Task: estimate the optB88-vdW//rev-vdW-DF2 result for the reaction Ru(Me-amd)* → Ru(CH3NC(CH3)NCH2)* + H* on Al-terminated RuAl(100) (Me-amd: N,N'-dimethylacetamidinate) (remark: the same calculation in rev-vdW-DF2 missed its lab check; the barrier may be too low, as DFT didn't follow the whole path).
Answer: energy barrier for the surface reaction from the adsorbed initial state 1.03 eV

Task: estimate the ωB97X-D3(BJ) result for gaseous Fe(allyl) (name: (allyl)iron) (remark: a ground state's spin is unsure).
Answer: Hirshfeld charge on Fe 0.16 e, sum of Hirshfeld atomic charges over the allyl ligand -0.16 e, Fe Hirshfeld spin population 4.60 and Hirshfeld spin population on the allyl ligand 0.40

Task: estimate the r²SCAN result for an In atom (neighbours O at 2.07, 2.17, 2.21 and 2.24 Å; nearest metal Zn at 2.91 Å; 2.64 Å from the defect) with the most spin in its sphere at an O vacancy (charge +1; the missing O was bonded to 3 In and 2 Zn; nearest metals In at 2.4 Å, Zn at 2.4 Å, In at 2.5 Å, Zn at 2.5 Å and In at 2.6 Å) in a-In–Ga–Zn–O with cation ratio In:Ga:Zn = 4:1:1 (remark: not checked against measurements; a learned potential made the glass; it may ionize in a larger cell; this method's Ga and In couplings were 30 to 70% too small in two measured radicals; the isotropic part lacks core polarization; this form is never the stable one in HSE06).
Answer: isotropic ¹¹⁵In HFCC 3698 MHz, ¹¹⁵In hyperfine coupling tensor principal component (smallest in magnitude) 3631 MHz, ¹¹⁵In hyperfine coupling tensor principal component (intermediate in magnitude) 3636 MHz and A$_{max}$(¹¹⁵In) (hyperfine principal value of largest magnitude) 3827 MHz

Q: What does optB88-vdW//rev-vdW-DF2 give for Co(CO)$_{3}$ on Si-terminated CoSi$_{2}$(111) with 16.1 preadsorbed Si atoms per nm² (1.12 nm² cell) (remark: the same calculation in rev-vdW-DF2 missed its lab check on clean surfaces)?
A: The E$_{f}$ (vs. Co(s), CH$_{4}$(g), H$_{2}$O(g), H$_{2}$(g)) is 4.88 eV.

Task: estimate the r2SCAN+rVV10 result for one Na atom on free-standing monolayer 1H-MoS2 with O in place of both S atoms of one column (remark: not checked against measurements).
Answer: E$_{b}$ for penetration through the sheet, from the landing site 7.22 eV

Task: estimate the a mean-field microkinetic model on r2SCAN+rVV10//rev-vdW-DF2 (worse than guessing on published processes) result for Rh thermal ALD on Rh(211) with Rh(C$_{2}$H$_{4}$)$_{2}$(acac) as precursor and H$_{2}$O as co-reactant (doses: 10 Pa for 2 s then 100 Pa for 10 s, with 5 s purges, acac: acetylacetonate) (remark: this model missed its lab check; every site acts as a step edge in the model; the model has no sink for the precursor's carbon, so any that stays limits growth; saturation is unsure, as dense layers rebuild the surface; the slab's lower magnetic state isn't used).
Answer: ALD window lower temperature limit, 50–400 °C scan 200 °C

Task: estimate the r2SCAN + a Boltzmann size-effect model result for epsilon1-Cu$_{3}$Ge ((111) top surface, current along [10-1], single crystal with fully diffuse surfaces, with the a axis shorter than b) (remark: not checked against measurements; its bulk resistivity comes from a calculation that missed its lab check).
Answer: film resistivity ρ at t = 5 nm, T = 295 K 17.4 μΩ·cm, film resistivity ρ at t = 10 nm, T = 295 K 12.8 μΩ·cm and film resistivity ρ at t = 20 nm, T = 295 K 10.3 μΩ·cm

Q: What does r²SCAN give for wurtzite AlN with Mg on 8.33% of the cation sites and Ti on 8.33% of the cation sites ((0001) film at 0% biaxial strain, one quasi-random Al40Mg4Ti4N48 cell) (remark: not checked against measurements)?
A: The unit-cell dimension a is 3.151 Å and the c is 4.987 Å.

Task: estimate the transition-state theory on r2SCAN+rVV10 result for the reaction [C4H9N]H* + Hf(NMe2)4 → [C4H9N]Hf(NMe2)3* + HNMe2 (Hf(NMe2)4 = tetrakis(dimethylamido)hafnium) at a full inhibitor layer of butylamine (bound by BuNH2 + OH* → C4H10N* + H2O; 4.2 per nm²) on amorphous HfO2 with 6.7 OH per nm² (1.19 nm² cell, gas at 10 Pa) (remark: not checked against measurements; one patch of a glass that a learned potential made; with estimated vibrations).
Answer: lg(r$_{net}$ / s⁻¹) per site, competing pathways excluded, T = 150 °C -27.8, lg(r$_{net}$ / s⁻¹) per site, competing pathways excluded, T = 250 °C -24.0 and lg(r$_{net}$ / s⁻¹) per site, competing pathways excluded, T = 350 °C -21.4

Task: estimate the TASK result for a near-interface oxygen vacancy at SiO$_{2}$/4H-SiC(1$\bar{1}$00) (2.6 Å into the amorphous SiO2 from interface 2, at a site bonded to 2 Si) (remark: one site in one model; one charge is only metastable; the same calculation in HSE06 missed its lab check).
Answer: thermodynamic charge-state transition energy (+2/0) measured from the valence band top of 4H-SiC -0.25 eV and thermodynamic charge-state transition energy (+1/0) measured from the valence band top of 4H-SiC -0.57 eV

Q: What does transition-state theory on optB88-vdW//r2SCAN+rVV10 give for the reaction SiH2(NEt2)2 → SiH(NEt2)2* + H* (SiH2(NEt2)2 = bis(diethylamino)silane) on clean (110) surface of tungsten (1.13 nm² cell, gas at 10 Pa) (remark: r2SCAN+rVV10 missed its lab check on sticking probabilities)?
A: The log10 of the back-reaction rate constant in s⁻¹ at 250 °C is 10.1 and the log10 γ (γ = reaction probability per collision) at 250 °C is 0.0.

Q: What does scalar-relativistic Hartree-Fock give for a pair of neutral Sc and Ir atoms in vacuum (lowest electronic state found, spin-unrestricted) (remark: unlike r2SCAN's)?
A: The net number of unpaired spins at a separation of 0.3 Å is 2.

Q: What does transition-state theory on HSE06-D3(BJ)//r2SCAN+rVV10 give for the reaction Ge-H* + BuSH → Ge-SBu* + H2 (BuSH = butanethiol) on Ge(100)-(2×1), with one H on each dimer atom (1.28 nm² cell, gas at 10 Pa) (remark: r2SCAN+rVV10 missed its lab check on sticking probabilities)?
A: The lg(r$_{net}$ / s⁻¹) per site, competing pathways excluded, T = 150 °C is -15.3, the lg(r$_{net}$ / s⁻¹) per site, competing pathways excluded, T = 250 °C is -12.4, the lg(r$_{net}$ / s⁻¹) per site, competing pathways excluded, T = 350 °C is -10.5 and the lg(r$_{net}$ / s⁻¹) per site, competing pathways excluded, T = 450 °C is -9.0.

Q: What does optB88-vdW//r2SCAN+rVV10 give for the reaction [C6H4N3]* + Ru(tmm)(CO)3 → [C6H4N3]Ru(tmm)(CO)2* + CO (Ru(tmm)(CO)3 = tricarbonyl(trimethylenemethane)ruthenium) at a full inhibitor layer of benzotriazole (bound by benzotriazole + OH* → C6H4N3* + H2O; 2.1 per nm²), less one molecule per cell, on a-SiO$_{2}$ (4.1 OH/nm²) (1.45 nm² cell) (remark: not checked against measurements; one patch of a glass that a learned potential made; the reference layer relaxed to a lower form; the slab has a lower form)?
A: The E(adsorbed products) − E(separated reactants) is 0.41 eV and the ΔE, separated reactants → separated products is 0.65 eV.

Q: What does r²SCAN give for a Zn atom (neighbours O at 1.90, 1.94 and 2.08 Å; H at 1.72 Å; nearest metal In at 2.84 Å; 1.72 Å from the defect) at an O vacancy holding two H (charge 0; as two H on metals; the missing O was bonded to 1 In, 1 Ga and 1 Zn; nearest metals Ga at 2.2 Å, Zn at 2.2 Å, In at 2.3 Å, Zn at 3.3 Å and Zn at 3.5 Å) in a-In–Ga–Zn–O with cation ratio In:Ga:Zn = 1:3:6 (remark: such values missed their lab check; a learned potential made the glass)?
A: The QCC C_Q for Zn-67 is 24.3 MHz and the quadrupole asymmetry parameter η is 0.63.

Q: What does spin-polarized r2SCAN+rVV10 on geometries relaxed without spin give for a shorted capacitor of wurtzite Al0.67Sc0.33N (0001) between Pd(111) electrodes (8 cation planes thick, ordered alloy with zigzag chains of the rarer cation, fcc Pd strained to fit the film, abrupt single-domain model) (remark: the same calculation in r2SCAN+rVV10 missed its lab check; includes any change in the interface's bonding)?
A: The Δφ$_{Bn}$ on switching P from pointing toward the electrode to pointing away from it is 0.27 eV.

Q: What does GGA-PBEsol give for wurtzite ZnO with Li on 25% of the cation sites and Al on 25% of the cation sites (stress-free, one quasi-random Zn24Li12Al12O48 cell, single domain) (remark: the same calculation in r2SCAN+rVV10 missed its lab check)?
A: The d$_{33}$ is 12.9 pm/V, the d$_{31}$ is -6.0 pm/V, the d$_{15}$ is -11.8 pm/V and the effective piezoelectric coefficient d33,f of a clamped film along c is 7.57 pm/V.

Q: What does r2SCAN-D4//ωB97X-D3(BJ) give for the gas-phase dissociative ionization e⁻ + PH2(NMe2) → PH(NMe2) + H⁺ + 2 e⁻ (remark: not checked against measurements)?
A: The thermochemical threshold at 0 K is 16.58 eV.

Q: What does r2SCAN+rVV10 give for AlCl3 on fluorinated TiO2(101) (anatase) carrying 5.2 terminal F and 5.2 bridging F per square nanometre (non-dissociative adsorption, θ = 0.86 nm⁻²)?
A: The closest bonding distance of adsorbate Al to surface F is 1.85 Å and the largest Δr(Al–Cl) upon adsorption is 0.046 Å.

Task: estimate the PBE0-D3(BJ)//ωB97X-D3(BJ) result for I atom loss from gaseous SiHI$_{2}$ to form SiHI (remark: not checked against measurements).
Answer: BDE at 0 K 2.14 eV

Task: estimate the HSE result for one added water molecule (whole or as two hydroxyls) in amorphous In-Zn oxide (In:Zn = 1:2) (at a site beside a void where it rests at charge 0 as two hydroxyls, with O bonded to Zn at 1.99 Å, In at 2.18 Å, In at 2.36 Å, and O bonded to In at 2.20 Å, In at 2.21 Å, Zn at 2.46 Å) (remark: a learned potential made the glass; not checked against measurements, and a related check on crystals missed; one site in one model).
Answer: energy difference ΔE (two hydroxyls minus intact molecule) -0.86 eV

Q: What does LDA give for Pca2₁ Hf$_{0.5}$Zr$_{0.5}$O$_{2}$ with 6.25% Y on cation sites, compensated by vacancies on 1.56% of O sites ((111) film at +2% biaxial strain, one quasi-random Hf15Zr15Y2O63 cell) (remark: not checked against measurements)?
A: The mean static relative permittivity at constant strain is 26.0, the through-thickness static dielectric constant at fixed strain is 25.0, the ⟨ε$_{∞}$⟩ is 5.23, the clamped static relative permittivity along a (long axis) is 21.4, the strain-clamped static dielectric constant ε$_{bb}$ is 27.3 and the polar-axis (c) static dielectric constant, strain-clamped is 29.2.

Q: What does B2GP-PLYP-D3(BJ)//ωB97X-D3(BJ) give for I atom loss from gaseous SnI$_{2}$ to form SnI (remark: not checked against measurements)?
A: The BDE at 0 K is 2.70 eV.

Q: What does r2SCAN+rVV10 give for ferroelectric t-PbTiO$_{3}$(001) (P4mm) between (001)-oriented platinum plates with no voltage across them (17 cation planes thick, ending in PbO, fcc Pt strained to fit the film, abrupt single-domain model, with La in place of all the outermost cations at its top interface, polarized away from the top interface, planes counted from the interface that the polarization points away from) (remark: not checked against measurements)?
A: The average cation Bader charge in cation layer 1 is 2.08 e, the average cation Bader charge in cation layer 2 is 2.30 e, the average cation Bader charge in cation layer 3 is 1.42 e, the average cation Bader charge in cation layer 4 is 2.30 e, the average cation Bader charge in cation layer 5 is 1.43 e and the average cation Bader charge in cation layer 6 is 2.29 e.